Simulation summary

amorphous SiO2 with 4.1 OH per nm², Mo(CO)6 adsorbed on a full inhibitor layer of pivalic acid (bound by tBuCOOH + OH* → C5H9O2* + H2O; 2.8 per nm²), less one molecule per cell,, 1.45 nm² cell | transition-state theory on optB88-vdW//r2SCAN+rVV10 (remark: not checked against measurements; one patch of a glass that a learned potential made; the slab has a lower form; with estimated vibrations) | Arrhenius activation energy of molecular desorption at 250 °C: 0.80 eV | decadic logarithm of the molecular desorption rate constant in s⁻¹ at 150 °C: 6.8 | decadic logarithm of the molecular desorption rate constant in s⁻¹ at 250 °C: 8.7 | decadic logarithm of the molecular desorption rate constant in s⁻¹ at 350 °C: 9.9
Cu substituting for Al at the (211) twin boundary in θ-CuAl2, most stable site, 1 antisite per 0.74 nm² | r2SCAN meta-GGA | minimum Cu-Al separation at the Cu antisite: 2.45 angstrom | minimum Cu-Cu interatomic distance measured from the antisite atom: 2.48 angstrom | QTAIM charge of the Cu antisite atom: -0.89 e | Voronoi cell volume of the Cu antisite atom: 14.4 Å^3
regular Al-O bond near the interface of Al2O3 on Ge(001), 0.9 Å into the amorphous Al2O3 from interface 1, the upper (001) face of Ge against Al2O3, total charge 0, reaction: Al-O + H2 → Al-H + H-O | r2SCAN meta-GGA (remark: one path at one site in one model; the end is hardly a minimum; only H's modes are counted, with one too many at the saddle; not checked against measurements) | ZPE correction to E_a,fwd with ordinary hydrogen (protium): 0.068 eV | ZPE correction to E_a,fwd with D in place of H: 0.048 eV | ΔZPE of the reverse barrier with hydrogen: -0.072 eV | zero-point contribution to the barrier of the back reaction with deuterium: -0.051 eV | zero-point vibrational energy (ZPVE) correction to the energy of reaction, with H: 0.140 eV | ZPE correction to the reaction energy (D): 0.099 eV
alpha-quartz GeO2 (space group P3121), Mg on Ge's site, charge -2, atom: Ge with 4 O at 1.69 to 1.79 Å, 3.2 Å from the defect | HSE06 ΔSCF on r2SCAN geometries (remark: such values missed their lab check) | Ge 2p XPS chemical shift relative to the defect-free host: -1.87 eV
gas-phase dissociation Mo(CO)(PMe3) → Mo(PMe3) + CO | PBE0-D3(BJ)//ωB97X-D3(BJ) (remark: not checked against measurements; a ground state's spin is unsure) | energy required to break the bond at T = 0 K: 1.74 eV
HfO2 (amorphous), one Ar atom, passing through a ring of 4 Hf and 4 O at one periodic cell's bottleneck, centred 2.03 Å from the nearest atom of the undisturbed structure, closest contact 2.41 Å between Ar of the gas and O of the glass | r2SCAN on r2SCAN+rVV10 geometries (remark: not checked against measurements; a learned potential made the glass; bonds of the glass change; a lower path may be missing) | energy barrier for permeation from the gas phase to the highest saddle point on the most favourable path through the glass: 4.52 eV | E_TS − E_min for diffusion (TS: highest point of the easiest path through the glass, min: lowest-energy site): 2.75 eV
gas-phase ion-pair formation e⁻ + TiCl4(NMe3) → TiCl4⁻ + NMe3⁺ + e⁻ | r2SCAN-D4//ωB97X-D3(BJ) (remark: not checked against measurements) | thermodynamic energy threshold E_thr at 0 K: 5.68 eV
interstitial N at the coincidence interface of NiAl(110) with Ta-terminated WC-type TaN(0001), one solute atom per 1.51 nm², matched at 13:20 surface cells, rotated by 16.1°, TaN strained by 1.5% and -0.6% | r2SCAN meta-GGA (remark: not checked against measurements; an idealized interface, with no sites tried inside the TaN; the host has moments that may be an artifact; the conductor would break within itself first) | surface segregation energy of an interstitial solute from bulk NiAl onto the NiAl fracture surface (< 0 when bound): -1.79 eV
gas-phase ion-pair dissociation e⁻ + SiHFBr → SiFBr⁺ + H⁻ + e⁻ | CCSD(T)//ωB97X-D3(BJ) (remark: not checked against measurements) | thermodynamic energy threshold E_thr at 0 K: 11.03 eV
N_O in amorphous In-Ga oxide (In:Ga = 1:1), O site with O–In bonds of 2.05, 2.06 and 2.09 Å before defect formation, ε_F at the CBM, μ = ½E(N2) and ½E(O2) | HISS (remark: a learned potential made the glass; not checked against measurements, and a related check on crystals missed; one site in one model) | defect formation energy E^f[X^q] for q = +1: 5.71 eV | defect formation energy E^f[X^q] for q = -1: 4.11 eV
a-InZnO (In:Zn = 1:1), O atom (bonded to 3 In and 1 Zn; 3.07 Å from the defect) at an O vacancy holding two H (charge +2; as one H on metal and a hydroxyl; the missing O was bonded to 4 In; nearest metals In at 2.0 Å, In at 2.1 Å, In at 2.4 Å, In at 2.6 Å and In at 3.5 Å) | r2SCAN meta-GGA (remark: such values missed their lab check; a learned potential made the glass) | ¹⁷O quadrupole coupling constant (C_Q): 2.80 MHz | EFG tensor asymmetry: 0.44
a-InGaZnO (In:Ga:Zn = 10:1:1), O atom (bonded to 3 In and 1 Zn at 1.93 to 2.21 Å), quenched, defect-free, sample ID 2 | r2SCAN with semicore states (remark: such values missed their lab check; a learned potential made the glass) | ¹⁷O quadrupole coupling constant (C_Q): -2.07 MHz